Computed values

compound & functional & theoretical E_g^dir [eV] & observed \\
\hline
α-Sb5O7I & rVV10 & 2.38 & optical gap 3.3 eV (2MC, single crystal, 298 K, optical absorption edge) \\